First-principles data

IrRhZnSi (F-43m, cubic)
functional: r²SCAN
a: 5.917 Å
density ρ: 12.46 g/cm3
mean nearest-neighbour (NN) spacing: 2.562 Å
shortest nearest-neighbor distance: 2.562 Å

Pd9AuIn2 (P4/mmm), neutral Pd vacancy (site 2 of 4), 24-atom cell, from the pure elements
functional: SCAN+rVV10
remark: doubtful: it includes the strain energy of another functional's geometry
formation energy E_f: 1.28 eV

alpha-TiPt, Ti-site Zr, doped with 25% zirconium
functional: SCAN
near-Fermi-level density of states (DOS, window half-width ≈ 0.4 eV): 0.776 states/eV per atom

LaPtRhGe2, (100)-oriented film, thickness ≈ 8 Å, indices referred to the ordered cell, Ir substituted for the outermost Pt
functional: GGA-PBEsol
near-Fermi-level density of states (DOS, window half-width ≈ 0.2 eV): 0.578 states/eV per atom

(100) VPt3 surface (P21/m, monoclinic), 9.4-Å-thick slab
functional: HSE
remark: doubtful: it includes the strain energy of another functional's geometry
γ_surf: 2.02 J m-2

Mg2Pb3S4Se (C2/m, monoclinic), neutral Mg on the Pb site (next to 3 S and 3 Se), 30-atom cell, chemical potentials of the pure elements
functional: PBEsol+D3(BJ)
remark: doubtful: it includes the strain energy of another functional's geometry
formation energy E_f: -1.25 eV

(110) CuZnAs surface (F-43m, cubic), 10.1-Å-thick slab
functional: HSE
remark: doubtful: this k-mesh is coarse for a metal
electron work function: 4.87 eV

Sc2Al3N5 (Imm2, orthorhombic), N-site S (next to 4 Al), 1 in every 25 substituted
functional: HSE
remark: doubtful: it includes the strain energy of another functional's geometry
energy of substitution: 1.89 eV

Ni2GeSi (P21/m, monoclinic)
functional: r²SCAN
a: 5.233 Å
b-axis length: 3.366 Å
unit-cell parameter c: 5.723 Å
density ρ: 7.186 g/cm3
mean nearest-neighbour (NN) spacing: 2.292 Å
conventional-cell β: 90.05 °

Y3Sc2GaN6 (Cm, monoclinic), neutral Ga on the Sc site (site 1 of 2), 36-atom supercell
functional: revPBE0
calculated largest spacing between adjacent energy levels near the Fermi level: 2.632 eV
calculated gap between the highest occupied and lowest unoccupied levels: 2.632 eV

Mg2GaAl2 (P2/m, monoclinic)
functional: r²SCAN
calculated band gap: 0.00 eV

Zr3NbSe8 (R-3m), sheet, 1 layer
functional: r2SCAN+D3(BJ)
near-Fermi-level density of states (DOS, window half-width ≈ 0.2 eV): 0.391 states/eV per atom

Ga5Al2N5AsP (Cm, monoclinic)
functional: PET-MAD-S 1.6 (machine-learned potential)
volume: 13.5 Å3/atom

Zr4SnC2Sb (P-6m2), neutral H interstitial, 32-atom cell, from the pure elements
functional: HSE
remark: doubtful: it includes the strain energy of another functional's geometry
formation energy E_f: 0.47 eV

ScHf3N4 (Pm-3m, cubic), neutral N vacancy (next to 4 Hf and 2 Sc), 32-atom supercell
functional: SCAN+rVV10
near-Fermi-level density of states (DOS, window half-width ≈ 0.4 eV): 0.299 states/eV per atom

MoZn3 (Pm-3m), neutral C interstitial, 32-atom cell
functional: SOGGA11
near-Fermi-level density of states (DOS, window half-width ≈ 0.4 eV): 0.378 states/eV per atom

delta′-dititanium nitride, Ti-site vanadium, doped with 12.5% vanadium
functional: r2SCAN+D3(BJ)-ATM
near-Fermi-level density of states (DOS, window half-width ≈ 0.4 eV): 0.506 states/eV per atom

FeRh2S4 (I41/amd, tetragonal)
functional: GGA-PBEsol
a: 6.713 Å
unit-cell parameter c: 9.531 Å

Zr3Sc5Fe2Co6 (C2, monoclinic)
functional: GGA-PBEsol
remark: doubtful: it relaxed to a cell whose proportions differ from the given one's by over 8%
magnetization M: 0.11 μB/atom

Hf4ZrSe8Te2 (P3m1, trigonal), neutral Te on the Se site (site 3 of 8), 45-atom supercell
functional: r2SCAN+D3(BJ)
near-Fermi-level density of states (DOS, window half-width ≈ 0.4 eV): 0.168 states/eV per atom

(100) In2GeSTe2 surface (I4mm, tetragonal), 8.4-Å-thick slab
functional: HSEsol
remark: doubtful: this k-mesh is coarse for a metal
electron affinity (EA): 4.35 eV

CaPdNi2 (R-3m, rhombohedral), neutral Ni vacancy, 36-atom supercell
functional: r2SCAN+rVV10
near-Fermi-level density of states (DOS, window half-width ≈ 0.4 eV): 0.690 states/eV per atom
spin polarization ratio near the Fermi energy: -51.00 %
total magnetic moment per cell: 8.853 Bohr magnetons
max. atomic spin moment m_s: 0.630 Bohr magnetons

(001) SnZnO2 surface (P-1, triclinic), 22.2-Å-thick slab
functional: HSE
electron affinity (EA): 3.36 eV

(100) Hf2Zr2Nb3N7 surface (C2/m, monoclinic), 9.9-Å-thick slab
functional: TM
remark: doubtful
near-Fermi-level density of states (DOS, window half-width ≈ 0.2 eV): 0.467 states/eV per atom

Sc3As2Te (P63/mmc, hexagonal), neutral As vacancy, 48-atom supercell
functional: GGA-PBEsol
near-Fermi-level density of states (DOS, window half-width ≈ 0.4 eV): 0.361 states/eV per atom

BaAu2GaAl (I-4m2)
functional: GGA-PBEsol
remark: without LO-TO splitting
highest optical phonon frequency at Γ: 234 1/cm

HgPH3 (P21/m, monoclinic), nanosheet, 2-layer stack
functional: DFT-LDA
ionization potential: 5.10 eV

BaSrMgAs2 (Cmc21, orthorhombic)
functional: HSE
a: 4.539 Å
b-axis length: 17.52 Å
unit-cell parameter c: 7.685 Å
density ρ: 4.338 g/cm3
mean nearest-neighbour (NN) spacing: 2.898 Å
shortest nearest-neighbor distance: 2.680 Å

(11-20) CdAl4As4Se surface (R3m, rhombohedral), 8.1-Å-thick slab
functional: N12-SX
remark: doubtful: it includes the strain energy of another functional's geometry
γ_surf: 0.66 J m-2

Ti4RuAlN2 (P-6m2, hexagonal)
functional: GGA-PBEsol
formation enthalpy: -1.23 eV/atom

Li4Sr4BiSb3 (I4mm, tetragonal)
functional: HSE
formation enthalpy: -1.05 eV/atom

Mg2PdAu4Zn (P4/mmm), neutral Zn-on-Mg antisite (next to 8 Au and 4 Zn), 32-atom cell
functional: r²SCAN
average outward relaxation of the first-neighbor shell around the defect: -0.020 Å
largest displacement of a host atom: 0.035 Å